freestanding (110)-oriented tetragonal HfO2 (P42/nmc) thin film with a thickness of 2 cation layers, Miller indices based on a 3.6 × 3.6 × 5.2 Å unit cell, relaxed in-plane lattice constants, areas taken before relaxation, unpassivated by r2SCAN+rVV10 (remark: not checked against measurements; the film left that phase as it relaxed, and what it became depends on the search) -> mean effective coordination number CN_eff for cation plane 1 from the top surface and its counterpart from the bottom surface 4.9
Ge segregant at the coincidence interface between Rh(111) and β-Si3N4(0001), 1 solute per 1.56 nm², 25:3 surface unit cell match, twist angle 30°, Si3N4 strain 2% and 2% by RPBE (remark: not checked against measurements; an idealized interface, with no sites tried inside the Si3N4) -> ΔE_seg for the most stable segregation site, bulk Rh substitutional reference (negative = attractive) -0.84 eV
the reaction SiBr2CH3* → CH3* + SiBr2* on Si-terminated ZrSi2(021) (axes c < a < b) by r2SCAN+rVV10//rev-vdW-DF2 (remark: the same calculation in rev-vdW-DF2 missed its lab check) -> ETS − EIS, with the adsorbed reactant as initial state 1.63 eV
α-quartz germanium oxide, Hf–Si complex (Hf_Ge–Si_Ge), charge 0, C1 symmetry, local vibrational mode: the highest of 9 by HSE06 at r2SCAN's lattice (remark: its lab check passed, but had no case like this; may lie within the host's longitudinal optical band) -> harmonic wavenumber 1063 1/cm
the reaction Co(acac)2* → Co(acac)* + acac* on Si-terminated CoSi2(111) precovered with 2.7 acac per nm², 1.49 nm² cell, acac: acetylacetonate by harmonic transition-state theory on r2SCAN+rVV10//rev-vdW-DF2 (remark: the same calculation in rev-vdW-DF2 missed its lab check on clean surfaces' barriers; an adsorbed state may be short-lived; the barrier may be far too high, as the path may not begin at the reactant's lowest pose; the layer rearranges into a higher form than its reference, and a lower one may exist; the search may have missed a lower arrangement of the layer; may be too fast, as any rise to the separated fragments isn't counted; may be bound too weakly, as this method favours another spin) -> 200 °C forward rate constant, log10(k/s⁻¹) -4.1, 300 °C forward rate constant, log10(k/s⁻¹) -1.6, 400 °C forward rate constant, log10(k/s⁻¹) 0.1
amorphous In-Ga-Zn oxide (In:Ga:Zn = 2:1:2), O atom (bonded to 3 In and 1 Ga; to 2 In and 1 Ga without the defect; 3.21 Å from the defect) at an O vacancy (charge 0; the missing O was bonded to 2 In, 1 Ga and 1 Zn; nearest metals Zn at 1.5 Å, Ga at 1.6 Å, In at 2.7 Å, In at 2.7 Å and Zn at 3.2 Å) by DFT-r2SCAN (remark: not checked against measurements; a learned potential made the glass; with the core hole its sign may differ) -> O 1s binding energy shift in the initial-state approximation, relative to the O mean in the pristine film 0.07 eV, initial-state oxygen 1s core-electron binding energy minus that of the same atom without the defect 0.05 eV
H-terminated Si0.5Ge0.5(100)-(2×1) with one H per dimer atom, etch step (*Ge)(*Si)(*SiH)Ge(OH) + H2O(g) + H2O(g) → (*Ge)(*Si)Ge(OH)2 + *SiH2 + H2O(g) (H2O breaking the Ge-Si dimer bond, with a second H2O as the proton's relay), Ge site, starting neighbours O 1.81 Å, Si 2.40 Å, Si 2.48 Å, Ge 2.45 Å, the 2.48 Å bond breaks, 1.22 nm² surface cell by HSE06-D3(BJ)//r2SCAN+rVV10 (remark: r2SCAN+rVV10 missed its lab check on barriers; a higher saddle may lie on the way; a lower path may exist; one random arrangement of the alloy; the saddle covers only part of the step) -> reaction barrier measured from the adsorbed initial state 1.51 eV, saddle-point energy relative to the separated-reactant asymptote 0.60 eV, reverse barrier from the adsorbed products 1.24 eV
dissociation step *CH3N(CH)NH2 → *CH3NCH + *NH2 on the (110) facet of W by r2SCAN+rVV10//rev-vdW-DF2 (remark: not checked against measurements) -> ΔE_rxn (species adsorbed separately) -2.66 eV
GaN (gallium mononitride), B–Mn complex (B_Ga–Mn_Ga), most stable geometry for each charge state by DD-r2SCAN (remark: not checked against measurements) -> relaxation volume (charge state -1, electron reservoir at the VBM) -8.5 Å^3, relaxation volume for q = -1, EF at the CBM -14.6 Å^3, rate of change of the formation energy with equibiaxial tensile strain in (001), charge -1, Fermi level at the top of the valence band 185 meV/%, strain derivative of the defect formation energy for uniaxial stress along [100] (tensile strain positive), charge state -1, EF at the VBM, minimum over defect orientations 40 meV/%, max ∂E_form/∂ε for [100] uniaxial stress, tension positive, maximum taken over orientations, charge state q = -1, εF = VBM 76 meV/%
the aqueous cleavage of the P-O bond of PO(OH)2-OSi(OH)3 (a cluster model of phosphosilicate glass) by HF, 3 further explicit waters, etchant at 1 mol/L, associative path by ωB97M-V/SMD//B3LYP-D4 (remark: this method missed its lab check) -> electronic energy change on forming the reactant complex from the isolated reactants -71.4 kJ mol⁻¹
formation of SiF3SiF3 from SiF4 and SiF2 via gas-phase insertion by CCSD(T)//ωB97X-D3(BJ) -> ΔHr(T = 298 K) -110.0 kJ mol⁻¹
Pt(111)/w-Al0.67Sc0.33N(0001)/Pt(111) capacitor in short circuit, 8 cation planes thick, ordered alloy (minority cations in zigzag chains), epitaxially strained fcc Pt, ideally abrupt interfaces, single polar domain, Mo as the top electrode's first atomic plane, P up, toward the top interface by LDA on r2SCAN+rVV10 geometries (remark: not checked against measurements; an electrode reconstructed) -> shift of the top interface's electron barrier from the unmodified interface's -0.67 eV